Computed values

Crystal & Symmetry & System & Theory & Mean outward shift of the defect site's first shell of neighbours [Å] & Largest shift of a host atom [Å] \\
\hline
CuCoCr4S8 & F-43m & neutral Cr vacancy, 28-atom cell & r2SCAN meta-GGA & 0.083 & 0.108 \\